First-principles data

1. Cu-decorated Σ9 (221)[11̄0] symmetric tilt grain boundary in fcc Rh, substitutional solute on the Rh site, 2.31 atoms nm⁻²: r2SCAN + Landauer transport (remark: this method missed its lab check on pure metals' clean boundaries; may not be converged) solute contribution to the specific grain boundary resistance 0.087 fΩ m², specific resistance (resistance × area) 0.491 fΩ m², mean electron reflection probability 52.5 %, specific Landauer conductance (per unit area) 1.070 ×10¹⁵ S/m²
2. amorphous In-Ga-Zn oxide (In:Ga:Zn = 1:1:4), O atom (bonded to 1 Ga and 3 Zn at 1.90 to 2.13 Å), defect-free, quenched sample 1: HSE06 on r2SCAN geometries (remark: such values missed their lab check; a learned potential made the glass) ¹⁷O QCC (C_Q) -2.36 MHz
3. P-doped 4H-SiC (P6₃mc, 1.3×10²¹ cm⁻³, 2.78% of C sites substituted), neutral impurity under periodic boundary conditions, hexagonal-layer site surrounded by 4 Si, site-symmetry group 3m, cell held at the undoped r2SCAN lattice, without spin-orbit coupling: TASK on r2SCAN geometries (remark: the same calculation in HSE06 missed its lab check; another form is close in energy, and other methods may prefer it) cc component of the optical mass tensor for undoped host bands rigidly filled to the same electron density 0.631 m_0, conductivity effective mass perpendicular to c (pristine host, rigid-band model, same electron density) 0.369 m_0
4. adlayer of IrCp on Ir(211), 1.82 nm² surface supercell: r2SCAN+rVV10//rev-vdW-DF2 (remark: not checked against measurements; a forced packing, past saturation) mean formation energy per adsorbate at 4.9 per nm², against Ir(s), CH₄(g) and H₂(g) 5.82 eV
5. octafluorocyclobutane adsorbed on α-cristobalite SiO2(101) with 4.9 Si-CH3 per nm², molecularly adsorbed at 0.61 per nm²: r2SCAN+rVV10 (remark: not checked against measurements) adsorption energy (negative if bound) -0.33 eV
6. amorphous In₂O₃ (a-In₂O₃), In atom (bonded to 6 O; 2.94 Å from the defect) at interstitial H (charge +1; as a hydroxyl; nearest metals In at 2.9 Å, In at 2.9 Å, In at 2.9 Å, In at 3.1 Å and In at 3.1 Å): r2SCAN meta-GGA (remark: such values missed their lab check, which had only other elements; a learned potential made the glass) ¹¹⁵In NQCC (C_Q) -247 MHz, EFG asymmetry parameter η 0.19
7. 3-layer stack of InSe in AbbA BccB AbbA stacking, notation starts at the bottom, capitals mark anions, charge added by symmetric dual gating, carriers thermalized at 300 K, structure kept fixed, step is the potential change from the lower vacuum to the upper, each extrapolated to the plane centered between the outermost atoms: r2SCAN+rVV10 (remark: this method missed its lab check) ΔV at n_h = 3×10¹³ cm⁻² 0.1 mV, ΔV at n_h = 1×10¹³ cm⁻² 0.0 mV, ΔV at n_h = 0.3×10¹³ cm⁻² 0.0 mV, potential step at zero carrier density 0.0 mV, ΔV at n_e = 0.3×10¹³ cm⁻² 0.0 mV, ΔV at n_e = 1×10¹³ cm⁻² 0.0 mV
8. aluminium (Fm3̄m, No. 225), sheared along [11̄0] on (110), cell otherwise free to relax: r2SCAN meta-GGA (remark: not checked against measurements; in r2SCAN an instability sets in before the peak) engineering shear strain γ_m corresponding to the stress maximum 20 %
9. the reaction AlH3F* → AlH2F* + H* on Al-terminated Al3Ta(110): RPBE//rev-vdW-DF2 (remark: this method puts whole depositions too far uphill) energy of reaction with all species adsorbed separately 0.04 eV
10. reduced-density amorphous InGaZnO₄ (ρ = 4.75 g cm⁻³), H atom (of a hydroxyl; nearest O at 1.009 and 1.58 Å; its O has Ga at 1.85 Å (which has 4 O), In at 2.40 Å (5 O), In at 2.46 Å (5 O)) at interstitial H (charge -1; as a hydroxyl; nearest metals Ga at 2.4 Å, Zn at 2.5 Å, In at 2.5 Å, Zn at 3.0 Å and In at 3.0 Å): LAK on r2SCAN geometries (remark: such values missed their lab check, which had only other elements; a learned potential made the glass; it may ionize in a larger cell; metals trap two of the electrons, and in HSE06 such forms are almost never as stable as charge +1) ²H NMR quadrupolar coupling parameter C_Q 0.167 MHz, EFG asymmetry parameter η 0.07
11. barium platinum silicide (BaPtSi) (P2₁3, No. 198), structure optimized with r2SCAN: GGA-PBEsol areal ballistic conductance for transport normal to the (001) plane 0.168 ×10¹⁵ S/m², areal ballistic conductance for transport normal to the (110) plane 0.175 ×10¹⁵ S/m², areal ballistic conductance for transport normal to the (111) plane 0.178 ×10¹⁵ S/m²
12. gas-phase dissociative ionization e⁻ + Ti(NMe2)2(OH)2 → Ti(NMe2)2(OH) + OH⁺ + 2 e⁻: r2SCAN-D4//ωB97X-D3(BJ) (remark: not checked against measurements) 0 K thermochemical limit for the reaction 17.89 eV
13. monoclinic zirconium oxide (P2₁/c, No. 14), Al_{Zr} defect, charge 0, spin 1/2, about C1 symmetry, nucleus: O with 3 Zr at 2.03 to 2.18 Å, 2.98 Å from the atom with the most spin: HSE06 hybrid DFT (remark: a lower, rearranged state exists) smallest-magnitude principal value of the ¹⁷O hyperfine tensor 0.17 MHz, oxygen-17 hyperfine interaction tensor eigenvalue with the middle absolute value 0.43 MHz, ¹⁷O principal hyperfine coupling constant (largest in magnitude) -10.3 MHz, core contribution to the ¹⁷O Fermi contact term 2.84 MHz
14. benzotriazole adsorbed on bare Cu2O(111), coverage 0.81 per nm², intact: r2SCAN+rVV10 deformation energy of the substrate 0.45 eV, E(adsorbate in adsorbed geometry) − E(relaxed free adsorbate) 0.10 eV, interaction energy between the deformed adsorbate and the deformed surface -2.46 eV, non-local dispersion part of the adsorption energy -0.30 eV
15. F_O in amorphous In-Ga-Zn-O (In:Ga:Zn = 2:1:3), 3-fold O site, pre-defect distances 1.85/2.10 Å to Zn and 2.15 Å to In: HSE06 hybrid DFT (remark: a learned potential made the glass; not checked against measurements; one site in one model) ΔE for filling V_O with ½F₂ (q = 0 → +1, E_F = E_CBM, negative if favorable) -4.45 eV, ΔE for filling V_O with ½F₂ (q = +2 → +1, E_F = E_CBM, negative if favorable) -4.30 eV
16. β-Si3N4(0001) with 6.0 NH2 and 6.0 NH per nm², band of the antisymmetric N-H stretch of NH2 bonded to Hf and Si (mixed with the N-H stretch of weakly hydrogen-bonded NH bonded to two Si; one mode per cell) at the reacting site after the step N-H* + Hf(NEtMe)4 → N-Hf(NEtMe)3* + HNEtMe, 1.5 nm² cell: rev-vdW-DF2 (remark: the product may have lower forms) average interatomic distance in the bonds that stretch 1.026 angstrom
17. NaCl-type GaN with zinc substituting for 8.33% of the cations and oxygen for 8.33% of the anions, 0 GPa, Ga₄₄Zn₄N₄₄O₄ quasirandom supercell, single configuration: r2SCAN meta-GGA (remark: the same calculation in r2SCAN+rVV10 missed its lab check) ΔE vs. wurtzite (B4) 859.5 meV per formula unit
18. amorphous oxide with a metal composition of In:Ga:Zn = 1:3:6, Ga atom (neighbours O at 1.82, 1.84, 1.85 and 1.89 Å; nearest metal Zn at 2.85 Å; 2.38 Å from the defect) at interstitial H (charge +1; as a hydroxyl; nearest metals Ga at 2.4 Å, Zn at 2.4 Å, Ga at 2.6 Å, In at 2.9 Å and Ga at 3.1 Å): r2SCAN meta-GGA (remark: not checked against measurements; a learned potential made the glass; without the cell's charged background, about 0.2 eV higher per unit of positive charge; with the core hole its sign may differ) Ga 1s BE shift (initial state only) vs. mean Ga BE of the defect-free film 0.05 eV, initial-state Ga 1s core-level binding energy shift relative to the same atom in the defect-free structure 0.51 eV
19. gas-phase reaction TiEt(NMe2)3 → TiH(NMe2)3 + C2H4: CCSD(T)//PBE0-D3(BJ) (remark: not checked against measurements) ΔrH(298 K) 116.4 kJ/mol
20. amorphous MoO3 with 4.1 OH per nm² (a model of molybdenum's native oxide), reaction O-H* + Ru(EtCp)2 → O-Ru(EtCp)* + EtCpH (Ru(EtCp)2 = bis(ethylcyclopentadienyl)ruthenium), 1.46 nm² cell, gas at 10 Pa: transition-state theory on r2SCAN+rVV10 (remark: not checked against measurements; one patch of a glass that a learned potential made) activation energy from the local Arrhenius slope for gaseous product desorption at 250 °C 1.03 eV, log10 of the product desorption prefactor in s⁻¹ (250 °C) 18.7, log10 k in s⁻¹ for the product desorption step at 250 °C 8.8
21. Mo(CO)₃* → Mo(CO)₂* + CO* on the Mo/N-terminated β-Mo₂N(001) surface: rev-vdW-DF2 (remark: this method puts whole depositions too far uphill; the surface itself rearranges) energy of reaction with all species adsorbed separately -0.69 eV
22. ZrO₂ (polar orthorhombic Pca2₁) doped with Yb on 18.8% of the cation sublattice and charge-balanced by vacancies on 4.69% of O sites, stress-free, one Zr₂₆Yb₆O₆₁ SQS, monodomain, 1 = long axis, 3 = polarization direction with fluorite as the nonpolar reference: r2SCAN+rVV10 (remark: not checked against measurements; the polar phase is strongly distorted; functionals disagree widely) e33 -0.09 C m⁻²
23. amorphous SiBCN with 8% H (modelled as Si28B24N54C8H10), one Kr atom: r2SCAN+rVV10 (remark: not checked against measurements; the glass is a bond-switching model; in some cells counted from a lower form of the glass) ΔE_sol (free gas → lowest-energy site, negative if exothermic, median over 5 cells) -0.32 eV, dissolution energy at the most favorable site including zero-point energy (referenced to the free gas, negative for binding, median across 5 cells) -0.31 eV
24. clean TiN(100) surface, reaction [C2H5O]* + MoOCl4 → Cl* + [C2H5O]MoOCl3 at a full inhibitor layer of ethanol (bound by EtOH → C2H5O* + ½ H2; 6.7 per nm²), 1.78 nm² surface unit cell, gas-phase pressure of 10 Pa: transition-state theory on optB88-vdW//r2SCAN+rVV10 (remark: not checked against measurements; each molecule is taken to wait as the bound ion; from a constrained structure, not a true saddle; with estimated vibrations) log10 of the reaction probability at 400 °C -10.8